* Cu2Sb-type MnAlGe in P4/nmm, (100) surface, 7.7 Å film: LDA (remark: doubtful: it includes the strain energy of another functional's geometry) γ_surf 1.7 J/m²
* Pb3Cd2SeTe4 (11-20) surface in R-3m, no. 166, 8.8 Å thick: MACE-MPA-0 (machine-learned potential) γ_surf 0.1 J/m²
* SnGeSeTe (11-20) surface in R3m, no. 160, 4.2 Å thick: optB88-vdW (remark: doubtful: it includes the strain energy of another functional's geometry) γ_surf 0.3 J/m²
* TaVC2 (11-20) surface in R-3m, no. 166, 4.6 Å thick: PET-MAD-S 1.6 (machine-learned potential) γ_surf 3.8 J/m²